Computed values

At the r²SCAN level, an O atom (neighbours Ga at 1.85 Å (which has 4 O), In at 2.13 Å (6 O), In at 2.21 Å (4 O); 4.09 Å from the defect) at interstitial H (charge 0; as a hydroxyl; nearest metals Ga at 2.4 Å, Zn at 2.6 Å, In at 2.7 Å, Ga at 3.2 Å and Zn at 3.2 Å) in amorphous InGaZnO4 of low density (4.75 g/cm³) (remark: a learned potential made the glass; it may ionize in a larger cell) shows a site-projected s spin magnetisation (PAW sphere) of 0.006 electrons and a spin-up minus spin-down p occupancy of the atom's PAW sphere of 0.032 electrons.